{"formula": "Cs3CuS9Te", "sg": "Cmce", "xc": "r²SCAN+rVV10", "effective electron mass in the c direction [m_e]": 2.2, "effective electron mass in the a direction [m_e]": 2.4, "electron m* (∥ b) [m_e]": 6.6}
{"formula": "MoFeRhPt", "sg": "I-4m2", "xc": "r2SCAN", "plasma frequency [eV]": 4.67, "root mean square (RMS) electron velocity on the Fermi surface [×10⁵ m/s]": 4.73, "λ × ρ_0 [×10⁻¹⁶ Ω m²]": 11.8, "smallest intraband plasma frequency [eV]": 4.67, "maximum plasma frequency [eV]": 4.69, "product of bulk resistivity and mean free path (ρ_0λ) along the optimal axis [×10⁻¹⁶ Ω m²]": 11.4}